Crystal & Space group & Case & Functional & Result \\
\hline
PdGa₂I₈ & No. 12 & - & r²SCAN+rVV10 & electron DOS effective mass 6.7 m₀; conduction-band effective DOS at room temperature 4.4e+20 cm^-3; E_CB2 − E_CB1 1.18 eV; effective mass of holes 1.4 m₀; mdh* 2.7 m₀; effective density of states in the valence band at room temperature 1.1e+20 cm^-3 \\
C₃₀H₂₈N₂O₄S₄ & No. 2 & - & r²SCAN+rVV10 & effective mass of holes at an angle of 16° to [110] 11 m₀; effective mass of holes at an angle of 19° to [11̄0] 15 m₀ \\
LiVCl₄ & No. 2 & - & r²SCAN+U+rVV10 shifted to the HSE06 gap & static refractive index n(0) 1.89; ε_inf 3.59; refractive index at a wavelength of 589 nm 1.95; long-wavelength Δn 0.178; double refraction for 589 nm light 0.229; direct optical absorption onset E_onset at 1 μm⁻¹ 2.80 eV \\
Na5BiO5 & C2/m & - & r2SCAN & effective hole mass parallel to b 3.3 m₀; hole effective mass perpendicular to the ab plane 8.9 m₀; effective mass of holes in the a direction 19 m₀ \\
Sr₂ScInTe₅ & No. 36 & - & r²SCAN+rVV10 & energy separation ΔE to the next valence band 0.00 eV \\
CeB₂O₄F & No. 61 & - & r²SCAN+U & C44 61.4 GPa; C55 14.6 GPa; C66 22.4 GPa \\
Hf₄V₃Mn₅ & No. 38 & - & r2SCAN & magnitude of ms(Hf) with SOC 0.42 μB; spin contribution to the total magnetic moment with SOC 4.63 μB per formula unit \\
La3Ru2Ge7 & Cmmm & 99Ru Mössbauer spectrum & r2SCAN & Ru isomer shift δ (vs. Ru metal) -0.32 mm/s; quadrupolar coupling constant at the Ru nucleus -0.14 mm/s; EFG tensor eigenvalue Vzz for Ru -1.78 ×10²¹ V/m²; Ru quadrupolar asymmetry parameter ηQ 0.71 \\
Ti₅NbZn₂ & No. 139 & - & r2SCAN & interband contribution to ε2 at 3 eV 15; interband contribution to ε2 at 5 eV 7.1 \\
SrLa(BO3)2 & C2/c & - & r2SCAN & N_4d(EF) of Sr in states/(eV·Sr atom) 0.029; N_5d(EF) of La in states/(eV·La atom) 0.037; N_4f(EF) of La in states/(eV·La atom) 0.025; N_2p(EF) of B in states/(eV·B atom) 0.002; N_2p(EF) of O in states/(eV·O atom) 0.34 \\
Pt₇CuBi₂Sb₂ & No. 139 & - & r2SCAN & DOS at the Fermi level (SOC included) 0.60 per eV per atom \\
CrHfTe₄ & No. 10 & - & r²SCAN+rVV10 & formation enthalpy -0.65 eV per atom \\
Cs₃Re₂OF₁₀ & No. 139 & - & r2SCAN & energy above hull (E_hull) 3 meV per atom; cohesive energy 4.49 eV per atom; density 4.89 g/cm3; ΔEf with SOC -2.689 eV per atom \\
Pt7AuBi2Sb2 & I4/mmm & - & r2SCAN & DOS(EF) 0.54 per eV per atom \\
MgZn2Fe3O8 & R-3m & - & r²SCAN+U & normalized volume derivative of the magnetic moment, (V/M)(dM/dV) 0.03; modulus of hydrostatic compression 174 GPa \\
La2YSb3 & Immm & - & r²SCAN+rVV10 & Bader partial charge averaged over La sites 1.59 e; Bader partial charge averaged over Y sites 1.76 e; Bader partial charge averaged over Sb sites -1.64 e \\
Y₂Al₂Sn & No. 65 & - & r2SCAN & Bader partial charge averaged over Y sites 1.40 e; Bader partial charge averaged over Al sites -0.73 e; Bader partial charge averaged over Sn sites -1.33 e \\
SrHfO3 & Pnma & - & r2SCAN & EFG tensor eigenvalue Vzz for Sr -4.41 ×10²¹ V/m²; Sr quadrupolar asymmetry parameter ηQ 0.49; abs(CQ) for Sr 32.5 MHz; highest nuclear quadrupole resonance frequency of strontium 5.31 MHz; EFG tensor eigenvalue Vzz for Hf 2.52 ×10²¹ V/m²; Hf quadrupolar asymmetry parameter ηQ 0.43 \\
Rb2LiTiCl6 & C2/m & - & r²SCAN+U+rVV10 & E(VB) − E(VB−1) in the spin channel of the valence-band maximum 1.55 eV \\
K₂Zr(OH)₆ & No. 148 & - & r2SCAN & energy separation ΔE to the next valence band 0.01 eV \\
LaZnGa₃ & No. 107 & - & r2SCAN & avg. Bader vol. (La) 23.1 Å³; avg. Bader vol. (Zn) 17.3 Å³; avg. Bader vol. (Ga) 19.6 Å³ \\
BaYGa & P4/nmm & - & r2SCAN & EFG tensor eigenvalue Vzz for Ga 4.97 ×10²¹ V/m²; Ga quadrupolar asymmetry parameter ηQ 0.00; abs(CQ) for Ga 20.6 MHz; highest nuclear quadrupole resonance frequency of gallium 10.3 MHz \\
BaTi₃Bi₄ & No. 69 & - & r²SCAN+rVV10 & ρ × λ (worst axis) 792 ×10⁻¹⁶ Ω m² \\
Y₃MgZn₂ & No. 123 & - & r2SCAN & on-site magnetic moment m_Mg 0.03 μB \\